Computed values

r2SCAN+rVV10 gives tetragonal (P42/nmc) ZrO2 with Ga on 12.5% of the cation sites and compensating vacancies on 3.12% of the O sites (clamped to the polar phase's (111) plane at 0% biaxial strain, in its own lowest orientation, one quasi-random Zr28Ga4O62 cell) (remark: the tetragonal cell is distorted, and is tetragonal only on average) a mean Born effective charge of Ga of 3.28 e, a mean Born effective charge of Zr of 5.33 e and a mean Born effective charge of O of -2.62 e.
r2SCAN+rVV10 gives monoclinic (P21/c) Hf0.5Zr0.5O2 with Ga on 3.12% of the cation sites and F on 1.56% of the anion sites (stress-free, one quasi-random Zr16Hf15GaO63F cell) a mean Born effective charge of Ga of 3.56 e, a mean Born effective charge of Hf of 5.16 e, a mean Born effective charge of Zr of 5.24 e, a mean Born effective charge of O of -2.59 e and a mean Born effective charge of F of -1.52 e.